{"compound": "corundum (aluminum oxide)", "system": "Mg incorporated on the Al sublattice complexed with the Cu interstitial", "method": "PBE0", "remark": "the host may rearrange around Mg_Al–Cu_i(-2); Mg_Al–Cu_i can rearrange into a lower defect", "(2−/0) CTL above the VBM [eV]": 7.99}
{"compound": "lutetium tantalate", "space_group": "I4₁/a", "system": "Mg incorporated on the Lu sublattice", "method": "DD-RSH-CAM", "(−/+) CTL above the VBM [eV]": 1.91, "(−/+) CTL below the CBM [eV]": 5.33}
{"compound": "Pt₂SnS₆", "space_group": "C2/m", "system": "S vacancy defect, site 4i at 0.33 0 0.9", "method": "DD-RSH-CAM", "remark": "further charges may be stable", "(+/2+) CTL above the VBM [eV]": 0.01, "(+/2+) CTL below the CBM [eV]": 1.99, "(0/+) CTL above the VBM [eV]": 1.34, "(0/+) CTL below the CBM [eV]": 0.66, "(−/0) CTL above the VBM [eV]": 1.77, "(−/0) CTL below the CBM [eV]": 0.22}
{"compound": "α-quartz silicon dioxide", "space_group": "P3₂21", "system": "Mg incorporated on the Si sublattice", "method": "HSE", "remark": "the host may rearrange around Mg_Si(+1); a lower state of Mg_Si(+1) may be missing; the host may rearrange around Mg_Si(0)", "(0/+) CTL above the VBM [eV]": 1.17, "(0/+) CTL below the CBM [eV]": 6.62}
{"compound": "cubic Sc2O3", "space_group": "Ia-3", "system": "F on O's site next to Mg on Sc's site", "method": "PBE0", "remark": "a level of F_O–Mg_Sc(-2) may be missing", "(2−/0) CTL above the VBM [eV]": 6.00}
{"compound": "cotunnite-type CaH2", "space_group": "Pnma", "system": "interstitial Ca", "method": "r2SCAN with HSE06 band edges", "(+/2+) CTL above the VBM [eV]": 2.92, "(+/2+) CTL below the CBM [eV]": 1.13, "(0/+) CTL above the VBM [eV]": 3.15, "(0/+) CTL below the CBM [eV]": 0.90}
{"compound": "In2O3", "space_group": "Pbcn", "system": "Cl on O's site, site 8d at 0.15 0.39 0.4", "method": "HSE", "(0/+) CTL above the VBM [eV]": 2.46, "(0/+) CTL below the CBM [eV]": 0.01}
{"compound": "CaCuAs", "space_group": "P63/mmc", "system": "Mg on Cu's site", "method": "HSE", "(0/+) CTL above the VBM [eV]": 0.49, "(0/+) CTL below the CBM [eV]": 0.02}